When nitrogen at an interstitial site (Nᵢ) in monoclinic HfO₂ (spin magnetic moments of 1 and 0 μB in charge states +2 and +1, respectively) is calculated with r2SCAN meta-GGA (remark: such values missed their lab check), the effective vibrational energy ħΩ of the charge +2 state along the +2/+1 configuration coordinate is 29 meV, the ΔE_rel at q = +1, initial geometry q = +2 is 2.01 eV, the Huang–Rhys factor in charge state +1, starting from the geometry of charge state +2 is 40, the effective vibrational energy ħΩ of the charge +1 state along the +2/+1 configuration coordinate is 47 meV and the emission linewidth at 0 K for electron capture by the +2 charge state is 0.48 eV.